Simulation summary

Q: What does r2SCAN give for YMgPd(11-20) (P-62m, #189) (top layer 2 Mg, then 3 Pd)?
A: The work function is 3.38 eV.

Q: What does r2SCAN give for a dilute Al solute in η-Ta2N3 (Pnma) (remark: it replaces Ta; with a chemical potential of -1.7 eV for the replaced atom)?
A: The enthalpy of solution from the pure element is -0.20 eV.

Task: estimate the r2SCAN result for Ba2LaCu2TaO8(103) (P4/mmm, #123) (top layer a half-occupied layer of O, then O, from the bulk band edges).
Answer: electron affinity χ 4.82 eV

Task: estimate the r²SCAN with HSE06 band edges result for a N-on-O substitution in scheelite-type CaWO4 (at the chemical potential limit most favorable to the defect).
Answer: energy of defect formation with the Fermi level at the gap centre 2.09 eV

Task: estimate the r2SCAN result for Sr2Rh3Ir(0001) (R-3m, #166) (top layer a half-occupied layer of Ir, then Sr).
Answer: work function 2.36 eV

Task: estimate the HSE06 result for hexagonal LaBr3(21-30) (P63/m, #176) (top layer 2 Br, then Br and La, from the bulk band edges).
Answer: electron affinity χ 3.25 eV

Task: estimate the DD-RSH-CAM result for O on F's site in BaWTeO5F2 (P21/c) (site 4e at 0.42 0.03 0.6).
Answer: transition level ε(0/+) measured from the VBM 2.14 eV, transition level ε(0/+) measured down from the CBM 3.76 eV, transition level ε(−/0) measured from the VBM 2.33 eV and transition level ε(−/0) measured down from the CBM 3.57 eV

Task: estimate the r²SCAN+U result for Fe2TiO5(11-2) (C2/c, #15) (top layer O, then O, from the bulk band edges).
Answer: electron affinity χ 4.89 eV

Task: estimate the DD-RSH-CAM result for a Li-on-Zn substitution in B4 ZnO (remark: further charges may be stable).
Answer: zero-phonon line energy E_ZPL for capture of an electron by the defect with charge 0 2.50 eV, lattice reorganization energy λ (e⁻ capture, initial q = 0) 1.34 eV, average phonon energy for electron capture in charge state 0 44 meV, Huang–Rhys factor (lower bound) for electron capture in the 0 charge state 30.6, classical ΔE_b for nonradiative electron capture at charge 0 0.25 eV and PL band maximum ħω_max for radiative capture of a CBM electron in charge state 0 1.16 eV

Task: estimate the HSE06 result for an O vacancy in cerussite (PbCO3) (Pnma, #62) (8d site (0.09, 0.04, 0.82)) (remark: further charges may be stable).
Answer: transition level ε(0/2+) measured from the VBM 2.71 eV and transition level ε(0/2+) measured down from the CBM 1.92 eV

Task: estimate the DD-RSH-CAM result for an O self-interstitial in xenotime TbPO4 (remark: further charges may be stable; 4f levels left out).
Answer: transition level ε(0/+) measured from the VBM 2.34 eV, transition level ε(0/+) measured down from the CBM 7.66 eV, transition level ε(2−/0) measured from the VBM 5.49 eV and transition level ε(2−/0) measured down from the CBM 4.51 eV

Q: What does r2SCAN give for HoAgPb(0001) (P63mc, #186) (top layer Ag, then Pb)?
A: The work function is 4.73 eV.

Task: estimate the r2SCAN result for Y2MoO6(001) (P42/mnm, #136) (top layer Y, then 2 O).
Answer: surface energy per unit area 0.97 J/m²

Q: What does r²SCAN with HSE06 band edges give for Al on Sn's site in Sr2SnO4 (Cmce) (remark: further charges may be stable)?
A: The number of unpaired electrons in the 0 charge state is 1 and the number of unpaired electrons in the -1 charge state is 0.00.

Task: estimate the r2SCAN result for Ag3Sn2Ge3P6(211) (I-43m, #217) (top layer Ag, then 2 Sn, P, 2 P and Ge2P4, from the bulk band edges).
Answer: ionization potential 5.15 eV

Task: estimate the r2SCAN result for BaV6O11(0001) (P63/mmc, #194) (top layer BaVO3, then V and, on the other side, top layer V, then O).
Answer: mean specific surface energy 0.87 J/m² and mean direction-averaged surface stress (tensile positive) 0.1 N/m